LaYAl2O6 [#155], -1.2% biaxial strain in the (0001) plane
functional: MACE-MPA-0 (machine-learned potential)
cell volume per atom: 10.6 Å³ per atom

Y3Ir2Ga2Sb2 [#12]
functional: PBE
remark: doubtful: it includes the strain energy of another functional's geometry
E_f: -0.68 eV/atom

HfPtS4 [#10]
functional: r²SCAN+D3(BJ)
minimum first-shell distance around Hf: 2.527 Å
distance from Hf to its farthest first-shell neighbor: 2.531 Å

Ni4Si3Ge [Pm]
functional: PET-OMat-S (machine-learned potential)
G_Hill: 57.35 GPa
Young's modulus (Voigt–Reuss–Hill average): 153.2 GPa
isotropic Poisson ratio (VRH): 0.336
longitudinal wave speed cL in a polycrystal: 5.975 km/s
shear sound speed (polycrystalline): 2.969 km/s
Debye temperature from elastic wave velocities: 427.5 K